Calculated properties

With DFT-r2SCAN, we obtain for the Mn_Cu-C_i pair in Cu (No. 225) (108-site supercell) (remark: not checked against measurements) a binding energy (of the most stable configuration found, positive if they attract) of 0.386 eV.

With ωB97M-V//ωB97X-D3(BJ), we obtain for the gas-phase dissociative electron attachment e⁻ + In(O)H → InO + H⁻ (remark: not checked against measurements) a thermochemical threshold energy at 0 K of 1.60 eV.

With DFT-r2SCAN, we obtain for O interstitial in low-density amorphous InGaZnO₄ (4.75 g/cm³) (at a site where it rests at charge 0 as a peroxide ion, with O bonded to In at 2.17 Å, In at 2.25 Å, and O bonded to Zn at 2.09 Å, In at 2.16 Å, Fermi level at the conduction band minimum, against ½O2) (remark: a learned potential made the glass; not checked against measurements, and a related check on crystals missed; a single hole may be bound too weakly; one site in one model; includes a lasting rearrangement of the glass) a formation energy (charge -1) of -0.36 eV.

Calculations on the gas-phase reaction AlH2(EtCp) → AlH(EtCp) + H with ωB97M-V//PBE0-D3(BJ) (remark: not checked against measurements) yield a reaction enthalpy at 298 K of 341.4 kJ/mol.